Q: What does MACE-MPA-0 (machine-learned potential) give for tetragonal Rb₅AuO₂Se (#123)?
A: The lowest zone-centre optic mode frequency (negative when imaginary) is 36.71 cm^-1.

Task: estimate the MACE-MPA-0 (machine-learned potential) result for orthorhombic InNi₄ (#71) (remark: doubtful: it relaxed to a cell whose proportions differ from the given one's by over 8%).
Answer: lowest zone-centre optic mode frequency (negative when imaginary) 103.3 cm^-1

Q: What does PET-MAD-S 1.6 (machine-learned potential) give for Cs2PbF2I4 (I4/mmm)?
A: The lowest zone-centre optic mode frequency (negative when imaginary) is -35.61 cm^-1.

Task: estimate the MACE-MPA-0 (machine-learned potential) result for FeCoNi14 (Amm2).
Answer: lowest zone-centre optic mode frequency (negative when imaginary) 100.2 cm^-1

Q: What does EAM (force field) give for tetragonal MgTaPd₆ (#123)?
A: The lowest zone-centre optic mode frequency (negative when imaginary) is 82.83 cm^-1.

Task: estimate the PET-OMAD-S (machine-learned potential) result for cubic Ti₄B₃C (#221).
Answer: lowest zone-centre optic mode frequency (negative when imaginary) 220.6 cm^-1

Task: estimate the SevenNet-l3i5 (machine-learned potential) result for tetragonal Sc₄RhCo₃ (#123).
Answer: lowest zone-centre optic mode frequency (negative when imaginary) 46.88 cm^-1

Task: estimate the PET-OMAD-S (machine-learned potential) result for orthorhombic PtPdAgIn (#47).
Answer: lowest zone-centre optic mode frequency (negative when imaginary) 94.03 cm^-1